Simulation summary

crystal  symmetry  method  result
K2ErBiTe4  P2/m  r2SCAN+rVV10  closest Er–Te contact distance 3.07 Å; closest Bi–Te contact distance 3.14 Å; closest K–Te contact distance 3.46 Å
Nb$_{2}$V$_{5}$W$_{2}$  P$\bar{1}$, #2  r²SCAN  shortest V–V distance 2.51 Å; closest V–W contact distance 2.60 Å; closest Nb–V contact distance 2.67 Å
MgZrZn$_{11}$  C2/m, #12  r²SCAN  shortest Zn–Zn distance 2.51 Å; closest Mg–Zn contact distance 2.59 Å; closest Zr–Zn contact distance 3.04 Å
Rb$_{4}$As$_{2}$S$_{5}$  Cm, #8  r2SCAN+rVV10  closest As–S contact distance 2.22 Å; closest Rb–S contact distance 3.22 Å
MgAg14Au  Amm2  r²SCAN  shortest Ag–Ag distance 2.87 Å; closest Mg–Au contact distance 2.89 Å
K$_{4}$NaZn$_{3}$F$_{12}$  Im$\bar{3}$m, #229  r²SCAN  closest Zn–F contact distance 1.89 Å; closest Na–F contact distance 2.19 Å; closest K–F contact distance 2.89 Å
Mg$_{2}$Ni$_{3}$Ge  P6$_{3}$/mmc, #194  r²SCAN  closest Ni–Ge contact distance 2.39 Å; closest Mg–Ni contact distance 2.75 Å
MgZr$_{2}$In$_{2}$  P4/mbm, #127  r²SCAN  shortest In–In distance 2.77 Å; closest Zr–In contact distance 2.90 Å; closest Mg–In contact distance 2.93 Å
C$_{6}$H$_{6}$BrCuNO$_{4}$  P2$_{1}$/c, #14  r2SCAN+rVV10  closest H–Br contact distance 2.33 Å
Cs3Ta5O14  P31m  r²SCAN  closest Ta–O contact distance 1.75 Å; closest Cs–O contact distance 3.11 Å
KSbOSe  Cc, #9  r2SCAN+rVV10  closest Sb–O contact distance 2.00 Å; closest Sb–Se contact distance 2.58 Å; closest K–O contact distance 2.67 Å
Ca$_{4}$IrGa$_{12}$  Im$\bar{3}$m, #229  r²SCAN  closest Ir–Ga contact distance 2.52 Å; shortest Ga–Ga distance 2.83 Å; closest Ca–Ga contact distance 3.06 Å